Computed values

At the r²SCAN+rVV10 level, a normal Si-O bond in the near-interface region of the SiO2/Si(001) stack (0.7 Å into the amorphous SiO2 from interface 1, total charge 0, reaction: among the atoms of Si-O + HF, a step that breaks F-H and forms Si-F and O-H) (remark: one path at one site in one model; not checked against measurements) shows a ΔEFS vs. neutral site + HF(g) of 0.34 eV.